{"compound": "Cu", "space_group": "#225", "system": "step along [1-12] on the (110) surface, one atomic layer in height, derived from (13 11 1̄) without reconstruction, steps separated by terraces of width 12.4 Å", "method": "PBEsol", "remark": "rough, as it depends on the slab's thickness; such dipoles came out smaller than the few measured ones", "step dipole moment per period (positive if it lowers the work function) [D]": 0.028}
{"compound": "WSi₂", "system": "step along [1-11] on the (110) surface, C11b structure, unreconstructed, one layer high, from the vicinal (3 2 -1) surface with terraces 9.8 Å wide, second lowest-energy edge termination in PBEsol at midway chemical potentials, whose least coordinated atom is Si with 5 neighbours, with 1 more Si atom per period than the crystal and its terraces would have", "method": "PBEsol", "remark": "such dipoles came out smaller than the few measured ones", "step dipole moment per period (positive if it lowers the work function) [D]": -0.480}